Simulation summary

According to r2SCAN, Ni has a mean force-constant self-term for Ni of 165 N/m.

According to r2SCAN, BaO3 [Aea2] has a vibrational frequency with the highest IR intensity of 725 cm-1, an IR intensity of the most intense mode of 168 km/mol, a sum of IR intensities of 840 km/mol and a wavenumber of the highest-lying longitudinal polar phonon of 916 cm-1.

At the r2SCAN+rVV10 level, MnPt3O8 [R-3m] (at 600 K) shows an ω at 50% κ_ph accumulation (100 nm grains) of 109 cm-1 and an ω at 90% κ_ph accumulation (100 nm grains) of 224 cm-1.

According to r2SCAN+U, Ag2NiPdO4 [P2/m] (at 300 K) has a median MFP of heat-carrying phonons of 50 nm, a median v_g (heat carriers) of 3.1 km/s and a median heat-carrier lifetime of 15 ps.